RuPtCuAl<sub>3</sub> in Amm2; DFT-PBEsol; softest optical mode frequency at q = 0 (negative if unstable): 83.08 1/cm; electron-phonon interaction constant lambda: 0.590; electronic MFP λ<sub>e</sub> (T = 300 K): 3.816 nm
Sc<sub>2</sub>TaNbGe<sub>2</sub> in P-4m2; DFT-r2SCAN; softest optical mode frequency at q = 0 (negative if unstable): 125.6 1/cm
BeZnS2 in I-42d; SevenNet-l3i5 (machine-learned potential); softest optical mode frequency at q = 0 (negative if unstable): 107.3 1/cm
Zn<sub>2</sub>SnS<sub>4</sub> in I-4; DFT-PBEsol; softest optical mode frequency at q = 0 (negative if unstable): 90.75 1/cm; relative permittivity ε<sub>r</sub> (electronic contribution, averaged over directions): 6.725; zero-frequency electronic refractive index (directional average): 2.593
SrSe3 in Pc; DFT-PBEsol; softest optical mode frequency at q = 0 (negative if unstable): 36.14 1/cm
ScRhAu2 in P4/mmm, +3% uniaxial strain along [110], other dimensions held; DFT-r2SCAN; softest optical mode frequency at q = 0 (negative if unstable): 87.80 1/cm
SrMg<sub>2</sub>Si<sub>2</sub>O<sub>7</sub> in Imm2; MACE-MPA-0 (machine-learned potential); softest optical mode frequency at q = 0 (negative if unstable): -45.42 1/cm
TiHfSSe<sub>3</sub> in P3m1; r²SCAN+rVV10; softest optical mode frequency at q = 0 (negative if unstable): 25.00 1/cm
InGaS<sub>2</sub>Se in Cm; DFT-r2SCAN; softest optical mode frequency at q = 0 (negative if unstable): 38.00 1/cm
PdNiCuSi in I-4m2; MACE-MPA-0 (machine-learned potential); softest optical mode frequency at q = 0 (negative if unstable): 91.05 1/cm
ZnSnO<sub>3</sub> in C2/m; r²SCAN+rVV10; softest optical mode frequency at q = 0 (negative if unstable): 99.94 1/cm
galena (PbS), -1% biaxial strain in the (111) plane; PET-OMAD-S (machine-learned potential); softest optical mode frequency at q = 0 (negative if unstable): 67.47 1/cm